Calculated properties

| formula | symmetry | method | remark | formation enthalpy [eV/atom] |
|---|---|---|---|---|
| Sb4SeS | P-3m1 | HSE06 | doubtful: it includes the strain energy of another functional's geometry | -0.04 |